Calculated properties

Crystal  Space group  Case  Theory  Remark  Result
B2 TlY  -  r²SCAN geometry  HSE06 + Boltzmann transport with a constant mean free path  the same calculation in r2SCAN missed its lab check  apparent carrier density from the size of the mean Hall coefficient at 295 K 3.11 ×10²² cm⁻³; Hall mobility at 295 K per nm of mean free path 1.12 cm²/(V s)
TaNi2Te2  Pnma  r2SCAN structure, axes b < a < c  HSE06 + Boltzmann transport with a constant mean free path  the same calculation in r2SCAN missed its lab check; without dispersion, so weakly bound layers or chains may lie too far apart; the mean Hall coefficient's sign depends on the scattering that is assumed; so anisotropic that a polycrystal's value can lie far from the mean; numerically unsure, as it hardly conducts in one direction  apparent carrier density from the size of the mean Hall coefficient at 295 K 1.54 ×10²² cm⁻³
orthorhombic PdSiTi  Pnma, #62  r2SCAN-relaxed structure, b < a < c  r²SCAN with spin–orbit coupling + Boltzmann transport with a constant mean free path  the same calculation in r2SCAN missed its lab check  apparent carrier density from the size of the mean Hall coefficient at 295 K 0.126 ×10²² cm⁻³; Hall mobility at 295 K per nm of mean free path 4.56 cm²/(V s)
hexagonal Ir3Mo  P6_3/mmc, #194  r²SCAN geometry  LAK + Boltzmann transport with a constant mean free path  the same calculation in r2SCAN missed its lab check  apparent carrier density from the size of the mean Hall coefficient at 295 K 17.6 ×10²² cm⁻³; Hall mobility at 295 K per nm of mean free path 0.379 cm²/(V s)